[GGA-PBEsol] cubic Mn13Si3 (space group Pm-3m), Fe_{Mn} center (site 2 of 4), 1 in 26 (remark: doubtful): substitution energy = 0.39 eV
[SevenNet-l3i5 (machine-learned potential)] cubic magnesium peroxide (space group Pa-3), Ag_{Mg} center, 1 in 16: substitution energy = 5.79 eV
[SevenNet-0 (machine-learned potential)] Cd4SSe3 (space group Pmn21), Te substituting for Se (site 1 of 2), 1 in 12: substitution energy = 0.37 eV
[GGA-PBEsol] CaTlTeI, Br substituting for I in a sheet, 1 in 9: substitution energy = -0.52 eV
[PET-MAD-S 1.6 (machine-learned potential)] monoclinic Al4B2As3Sb3 (space group Cm), Ge_{Sb} center (site 2 of 3), 1 in 9: substitution energy = 0.37 eV
[MACE-MPA-0 (machine-learned potential)] triclinic In3Ga3P4As2 (space group P1), Sn_{As} center (site 1 of 2), 1 in 6: substitution energy = 1.32 eV
[rVV10] rhombohedral BiSbAs2 (space group R3m), Ge_{Sb} center, 1 in 7: substitution energy = 0.09 eV
[GGA-PBEsol] monoclinic LaCO (space group C2/m), N_{C} center, 1 in 8: substitution energy = -1.37 eV
[SCAN+rVV10] monoclinic Ga2NAs (space group Pm), C_{N} center (site 3 of 3), 1 in 6 (remark: doubtful: it includes the strain energy of another functional's geometry): substitution energy = 1.39 eV
[GGA-PBEsol] Pt3In4 (space group R-3m), Mg substituting for In (7-fold site), 1 in 16: substitution energy = -0.34 eV
[PET-OMAD-S+D3(BJ) (machine-learned potential)] tetragonal Hg2GeSe4 (space group I-4), Ga_{Hg} center (site 2 of 2), 1 in 10: substitution energy = -0.75 eV
[LDA] monoclinic In6Ga2As5Sb3 (space group Pm), Sn_{As} center (site 3 of 5), 1 in 10 (remark: doubtful: it includes the strain energy of another functional's geometry): substitution energy = 0.80 eV
[LDA] trigonal Cd2Zn2SeTe3 (space group P3m1), Sb_{Te} center (site 2 of 3), 1 in 12 (remark: doubtful: it includes the strain energy of another functional's geometry): substitution energy = 1.26 eV
[GGA-PBEsol] chalcopyrite copper aluminum disulfide, Sb_{Al} center, 1 in 8: substitution energy = 3.42 eV
[vdW-DF3-opt1] D019 Ti3In (space group P63/mmc), vanadium replacing Ti, 1 in 18 (remark: doubtful: it includes the strain energy of another functional's geometry): substitution energy = 0.48 eV
[MACE-MPA-0 (machine-learned potential)] Sb4STe5, As substituting for Te (site 3 of 3) in a sheet, 1 in 10: substitution energy = 0.70 eV
[MS-PBEl] quaternary Heusler CrFeCoGa, Mo_{Cr} center, 1 in 8 (remark: doubtful: it includes the strain energy of another functional's geometry): substitution energy = -0.07 eV
[PET-OMat-S (machine-learned potential)] rhombohedral LaZrN2 (space group R-3m), Mo_{Zr} center, 1 in 7: substitution energy = 3.53 eV
[SevenNet-l3i5 (machine-learned potential)] Fe2Pd9Bi (space group P4/mmm), Co substituting for Pd (site 4 of 4), 1 in 18: substitution energy = 0.60 eV
[GGA-PBEsol] cubic PuPt2 (space group Fd-3m), Co_{Pt} center, 1 in 16 (remark: doubtful): substitution energy = 0.88 eV
[LDA] triclinic Cu2ZnIn2S5 (space group P1), Si_{In} center (site 1 of 2), 1 in 8 (remark: doubtful: it includes the strain energy of another functional's geometry): substitution energy = 0.98 eV
[GGA-PBEsol] trigonal Nb3WAl2C2 (space group P3m1), Si_{C} center (next to 6 Nb), 1 in 8: substitution energy = 3.49 eV
[HSE] monoclinic Sr2Rh2Ga3 (space group C2/m), Cu_{Rh} center, 1 in 8: substitution energy = 1.34 eV
[GGA-PBEsol] CuHg2GaTe4 (space group I-42m), Ni substituting for Cu, 1 in 4 (remark: doubtful): substitution energy = 0.39 eV
[optB88-vdW] hexagonal NbW2C3 (space group P-6m2), S_{C} center (next to 6 W), 1 in 12 (remark: doubtful: it includes the strain energy of another functional's geometry): substitution energy = 0.02 eV
[r2SCAN+rVV10] tetragonal Mg3HfAu4 (space group P4/mmm), Cd_{Mg} center (site 1 of 2), 1 in 12: substitution energy = 0.71 eV
[PET-OMat-S (machine-learned potential)] cubic triiron silicide (space group Fm-3m), Hf_{Fe} center (next to 4 Fe and 4 Si), 1 in 24: substitution energy = 1.39 eV
[BEEF-vdW] tetragonal Ag2Bi2O2SSe (space group P4mm), P_{Se} center, 1 in 4 (remark: doubtful: it includes the strain energy of another functional's geometry): substitution energy = 1.70 eV
[r²SCAN] hexagonal Mo4AlGeC2 (space group P-6m2), Sb_{Ge} center, 1 in 4: substitution energy = 0.92 eV
[PET-OMat-S (machine-learned potential)] hexagonal Mn2Ge (space group P63/mmc), Zn_{Ge} center, 1 in 12: substitution energy = 0.56 eV
[SevenNet-0 (machine-learned potential)] monoclinic Ca2Fe2Ge2N (space group C2/m), C_{N} center, 1 in 4: substitution energy = 1.31 eV
[HSE] CsCl-type ruthenium monosilicide, Ti_{Si} center, 1 in 16: substitution energy = -0.98 eV